DFT results

rhombohedral EuScS2 [R-3m, no. 166] by r2SCAN meta-GGA -> density 5.19 g/cm³, energy above competing phases 29 meV/atom, cohesive energy 5.29 eV/atom, states at Fermi level 0.47 per eV per atom
tetragonal ThNiCuGe2 [I-4m2, no. 119] by r2SCAN meta-GGA -> density 9.70 g/cm³, energy above competing phases 6 meV/atom, cohesive energy 5.08 eV/atom, states at Fermi level 0.34 per eV per atom
Ce3Ni2B2N3 [I4/mmm] by r2SCAN+rVV10 -> density 7.79 g/cm³, energy above competing phases -6 meV/atom, cohesive energy 6.25 eV/atom, states at Fermi level 0.60 per eV per atom
tetragonal ZrVGe [P4/nmm, no. 129] by DFT (PBE) -> density 6.99 g/cm³, energy above competing phases -68 meV/atom, cohesive energy 5.78 eV/atom, states at Fermi level 0.46 per eV per atom